## (001)Si/HfSiO₄ structure, Hf atom (bonded to 5 O at 1.93 to 2.77 Å and 1 Si at 2.79 Å; 1.6 Å from the defect's centre; 1.7 Å into the amorphous HfSiO4 from the interface) at an O vacancy (charge 0; 0.4 Å into the amorphous HfSiO4 from the interface) in a stack
HSE06 hybrid DFT results
remark: one small model of the interface
intrinsic-atomic-orbital (IAO) charge of Hf (ground state): 1.48 e

## amorphous HfO2 on amorphous InGaZnO4, Hf atom (bonded to 6 O at 2.01 to 2.16 Å; 4.0 Å from the defect's centre; 4.3 Å into the amorphous HfO2 from the interface) at interstitial O (charge -2; 5.8 Å into the amorphous HfO2 from the interface) in a stack
HSE06 hybrid DFT results
remark: one small model of the interface; includes a wider rearrangement of the stack; atoms move off their sites
intrinsic-atomic-orbital (IAO) charge of Hf (ground state): 1.55 e